Computed values

Mg5S3TeSe in Imm2
functional: MS2
remark: doubtful: it includes the strain energy of another functional's geometry
mixing enthalpy with respect to Immm Mg5S3Se2 and Immm Mg5S3Te2: 13.17 meV atom⁻¹